Computed values

clean (-111) face of HfO2 in the monoclinic phase, C atom (in C2H5S; bonded to 2 H, C and S) of reacted EtSH (split into C2H5S (on Hf) and H (on O)), coverage 0.76 per nm²
functional: r2SCAN ΔSCF on r2SCAN+rVV10 geometries
remark: not checked against measurements; other products may be lower
core-level C 1s binding-energy shift (relative to C bonded to 2 H, C and S in gaseous EtSH): -1.45 eV
initial-state part of the C 1s shift (relative to C bonded to 2 H, C and S in gaseous EtSH): 0.03 eV
final-state (screening) part of the C 1s shift (relative to C bonded to 2 H, C and S in gaseous EtSH): -1.48 eV

pristine ruthenium (0001) substrate, C atom (bonded to H, O and C, and to 2 Ru of the surface) of intact adsorbed MeCHO, coverage 0.99 per nm²
functional: RPBE ΔSCF on r2SCAN+rVV10 geometries
remark: not checked against measurements; at best metastable, as a reacted form is lower
core-level C 1s binding-energy shift (relative to C bonded to H, O and C in gaseous MeCHO, after adding the adsorbate-free surface's work function): -3.39 eV